Simulation summary

[DFT (PBE)] C2N3Nb5 (space group R-3m): cell volume per atom = 11.0 Å³ per atom